DFT results

[r2SCAN on r2SCAN+rVV10 geometries] freestanding (010)-oriented HfO2 thin film 6 cation layers thick, cut from the ferroelectric orthorhombic Pca2_1 phase, polar axis c, 2×1 cell, bare, doped with 1 Si for Hf per 53 Å² cell, dopants in the second cation layer at the face with the higher vacuum level before doping (remark: the same calculation in r2SCAN+rVV10 missed its lab check): segregation energy from the film's middle (negative if favorable) = -0.371 eV per Si
[r2SCAN+rVV10] free-standing (101) slab of tetragonal (P42/nmc) Hf0.5Zr0.5O2 with 6 cation layers, indexed on a 3.6 × 3.6 × 5.2 Å cell, Hf and Zr in alternate planes, with 2 H2O taken up on each face, doped with 1 Si for Hf per 45 Å² cell, dopants in the second cation layer at the face with the higher vacuum level before doping (remark: this method missed its lab check): segregation energy from the film's middle (negative if favorable) = -0.403 eV per Si